Computed values

1. near-interfacial O_i defect in an a-HfO₂/a-InGaZn₄O₇ stack, depth of 4.0 Å in amorphous InGaZn₄O₇ from interface 2, 1 O neighbor(s) in charge state +2, 4 Zn neighbor(s) in charge state -2: TASK (remark: one site in one model; shallow levels aren't counted) most stable defect charge state with the Fermi energy at the amorphous InGaZn₄O₇ valence-band edge 2 e, stable charge q with the Fermi energy at the amorphous InGaZn₄O₇ conduction-band edge -2 e
2. substitutional N on an O site near the amorphous Al₂O₃/amorphous InGaZn₄O₇ interface, site in the amorphous Al₂O₃ film, 0.0 Å off interface 1, bonds to 2 aluminum and 2 zinc: HISS (remark: one site in one model; shallow levels aren't counted; includes a wider rearrangement of the stack; a more oxidized form may be more stable) most stable defect charge state with the Fermi energy at the amorphous InGaZn₄O₇ valence-band edge 3 e, stable charge q with the Fermi energy at the amorphous InGaZn₄O₇ conduction-band edge -1 e